Simulation summary

BaZn2Sb2 in P4/nmm, (100) surface, 10.1 Å film / DFT (LDA) / density of states within about 0.2 eV of the Fermi energy 0.384 states/eV per atom
Sc<sub>5</sub>AuAl<sub>4</sub>(110) slab in P4/mmm, 9.5 Å film / DFT-HSE06 / density of states within about 0.2 eV of the Fermi energy 0.482 states/eV per atom
Zr<sub>2</sub>Mo<sub>3</sub>Si<sub>4</sub>(010) slab in P2<sub>1</sub>/c, 10.1 Å film / DFT-HSE06 / density of states within about 0.2 eV of the Fermi energy 0.376 states/eV per atom
BaPdGe<sub>2</sub>(10-10) slab in R-3m, 12.4 Å film / DFT-r2SCAN / density of states within about 0.2 eV of the Fermi energy 0.289 states/eV per atom
CaIrCoSi<sub>2</sub>(100) slab in I-4m2, 7.9 Å film / DFT (LDA) / density of states within about 0.2 eV of the Fermi energy 0.516 states/eV per atom
Ti2GaSi3 in Amm2 / rMS-RPBEl / density of states within about 0.2 eV of the Fermi energy 0.320 states/eV per atom
SrAgCu, (11-20) thin film, about 11 Å thick, with Pd for the outermost Ag / DFT-PBEsol (remark: doubtful) / density of states within about 0.2 eV of the Fermi energy 0.351 states/eV per atom
RhSb, (001) thin film, about 10 Å thick, with Bi for the outermost Sb / DFT-r2SCAN / density of states within about 0.2 eV of the Fermi energy 0.366 states/eV per atom
Fe<sub>4</sub>Rh<sub>5</sub>Cu in P4/mmm / DFT-PBEsol / density of states within about 0.2 eV of the Fermi energy 0.823 states/eV per atom / DOS spin polarization near E<sub>F</sub> -19.87 % / Voigt–Reuss–Hill shear modulus 87.55 GPa / E<sub>VRH</sub> 231.6 GPa / c<sub>11</sub> 282.2 GPa / c<sub>12</sub> 192.4 GPa
CoNiCu<sub>2</sub>(11-20) slab in R-3m, 4.9 Å film / optB88-vdW / density of states within about 0.2 eV of the Fermi energy 1.068 states/eV per atom / DOS spin polarization near E<sub>F</sub> -63.21 % / largest on-site spin moment 1.810 Bohr magnetons
LaRhSb<sub>2</sub>, (100) thin film, about 13 Å thick (on the ordered crystal's own axes) / DFT-r2SCAN / density of states within about 0.2 eV of the Fermi energy 0.640 states/eV per atom
V<sub>5</sub>Mo<sub>3</sub>(110) slab in P4/mmm, 6.4 Å film / r²SCAN+rVV10 (remark: doubtful) / density of states within about 0.2 eV of the Fermi energy 1.059 states/eV per atom
Ta<sub>3</sub>In(110) slab in P4/mmm, 4.8 Å film / r²SCAN+D3(BJ) (remark: doubtful) / density of states within about 0.2 eV of the Fermi energy 0.960 states/eV per atom
Zr<sub>2</sub>PtPdGa<sub>2</sub>(11-20) slab in P-6m2, 6.7 Å film / DFT-r2SCAN / density of states within about 0.2 eV of the Fermi energy 0.785 states/eV per atom
Hf<sub>3</sub>Zr<sub>3</sub>AuSb<sub>2</sub>(10-10) slab in P-62m, 6.7 Å film / DFT-HSE06 / density of states within about 0.2 eV of the Fermi energy 1.029 states/eV per atom
NbRh<sub>8</sub>(001) slab in I4/mmm, 7.6 Å film / HSE12s / density of states within about 0.2 eV of the Fermi energy 0.994 states/eV per atom
Ti<sub>3</sub>Nb<sub>2</sub>Ru<sub>5</sub> in P4/mmm / DFT-PBEsol / density of states within about 0.2 eV of the Fermi energy 0.676 states/eV per atom
dihafnium silicide, (10-10) thin film, about 12 Å thick, with Ti for the outermost Hf / DFT-PBEsol / density of states within about 0.2 eV of the Fermi energy 0.816 states/eV per atom / DOS spin polarization near E<sub>F</sub> 2.97 % / largest on-site spin moment 0.356 Bohr magnetons
YPd<sub>2</sub>Si in P6<sub>3</sub>/mmc / DFT-r2SCAN / density of states within about 0.2 eV of the Fermi energy 0.432 states/eV per atom
Sc<sub>3</sub>Ru<sub>2</sub>Pt(101) slab in P4/mmm, 12.2 Å film / DFT-HSE06 / density of states within about 0.2 eV of the Fermi energy 0.342 states/eV per atom
SnTaVS<sub>6</sub> in Cm / MS-B86bl (remark: doubtful: the average over energy may be far from the value at the Fermi level itself, and can even change the other way) / density of states within about 0.2 eV of the Fermi energy 0.149 states/eV per atom
Hf2FeCu in P4/mmm, (110) surface, 8.8 Å film / DFT (LDA) / density of states within about 0.2 eV of the Fermi energy 0.814 states/eV per atom / largest on-site spin moment 0.000 Bohr magnetons
anti-CdI2-type CTa<sub>2</sub>(11-20) slab, 4.6 Å film / DFT-r2SCAN / density of states within about 0.2 eV of the Fermi energy 0.733 states/eV per atom
TiRu2Ge, (110) film, about 8 Å thick, with Si for the outermost Ge / WC / density of states within about 0.2 eV of the Fermi energy 0.524 states/eV per atom
Y<sub>2</sub>CuTe, (010) thin film, about 11 Å thick (on the ordered crystal's own axes), with Se for the outermost Te / GAM / density of states within about 0.2 eV of the Fermi energy 0.996 states/eV per atom
YScGe<sub>2</sub>(110) slab in Pmc2<sub>1</sub>, 9.4 Å film / SOGGA / density of states within about 0.2 eV of the Fermi energy 0.487 states/eV per atom
LuNiAl<sub>2</sub>(001) slab in Cmcm, 6.8 Å film / DFT-r2SCAN / density of states within about 0.2 eV of the Fermi energy 0.669 states/eV per atom
YAu(100) slab in Cmcm, 5.5 Å film / DFT-HSE06 / density of states within about 0.2 eV of the Fermi energy 0.405 states/eV per atom
RhCo<sub>2</sub>Ni<sub>2</sub>Al<sub>5</sub> in P4/mmm / DFT-PBEsol / density of states within about 0.2 eV of the Fermi energy 0.494 states/eV per atom / DOS spin polarization near E<sub>F</sub> 4.83 % / largest on-site spin moment 0.134 Bohr magnetons
TiNbMnRu, (110) film, about 9 Å thick, with Co for the outermost Mn / DFT-r2SCAN (remark: doubtful) / density of states within about 0.2 eV of the Fermi energy 0.683 states/eV per atom
La<sub>3</sub>Rh<sub>2</sub>In<sub>3</sub>(010) slab in C2/m, 9.6 Å film / DFT-PBEsol / density of states within about 0.2 eV of the Fermi energy 0.865 states/eV per atom
AuCu<sub>2</sub>Zn, (100) thin film, about 8 Å thick / SG4 / density of states within about 0.2 eV of the Fermi energy 0.298 states/eV per atom